Computed values

* orthorhombic BeSe2 (Pnnm, #58), at 6 GPa: hybrid DFT (HSE06) longest distance from Se to its first shell of neighbours 2.401 Å, change in volume -6.548 %